K3TaSeTe3 (space group R3m), Sb substituting for Te, 1 in 12 by rMS-RPBEl => computed widest band gap in the vicinity of the Fermi level 0.953 eV, computed energy gap between occupied and unoccupied states 0.261 eV
Pt₂B (space group No. 194), Pb substituting for Pt, 1 in 16 by WC => density of states N(E) averaged over approximately EF ± 0.4 eV 0.413 states/eV per atom
Nb2W2S5Se3 (space group P1), Te substituting for Se (site 3 of 3), 1 in 6 by rMS-RPBEl => density of states N(E) averaged over approximately EF ± 0.4 eV 0.382 states/eV per atom
SnS (space group P4/nmm), (001) surface, 11.8 Å film by MACE-MPA-0 (machine-learned potential) => surface formation energy 0.05 J/m²
Fe2MoMn (space group Immm) by PET-OMat-S (machine-learned potential) => single-crystal elastic constant C44 119.3 GPa, Hill-averaged Poisson ratio 0.311, isotropic aggregate VP 5.583 km/s, polycrystalline transverse sound velocity 2.924 km/s, θD from elastic constants 420.7 K
FeCo4 (space group R-3m) by MEAM (force field) => bulk modulus B0 210 GPa
ordered LiBr₀.₅I₀.₅ (space group No. 122) by r2SCAN-L => CBM effective mass 0.40 mₑ
Ba₃Sc₂ZrO₉ (space group No. 164), neutral vacancy on the Ba sublattice (site 1 of 2), 30-atom cell by r²SCAN => mean outward NN displacement Δr around the defect 0.054 Å, largest host-atom relaxation distance 0.119 Å
MgI₂ (space group No. 156), Se substituting for I (site 3 of 6), 1 in 24 by HSE06+D3(BJ) => computed widest band gap in the vicinity of the Fermi level 2.810 eV, computed energy gap between occupied and unoccupied states 1.254 eV, net magnetic moment of the simulation cell (spin only) 1 Bohr magnetons, maximum atom-resolved spin moment 0.578 Bohr magnetons
Re2SeTe3 (space group P-1), neutral Re interstitial, 36-atom cell by r²SCAN => net magnetic moment of the simulation cell (spin only) 0.997 Bohr magnetons, maximum atom-resolved spin moment 0.586 Bohr magnetons
RbTeS₂ (space group No. 1) by r²SCAN => CBM effective mass 0.79 mₑ
Mg6CrMnO8 (space group P4/mmm) by r2SCAN+rVV10 => density of states N(E) averaged over approximately EF ± 0.4 eV 0.091 states/eV per atom, spin polarization near EF 20.12 %, maximum atom-resolved spin moment 4.313 Bohr magnetons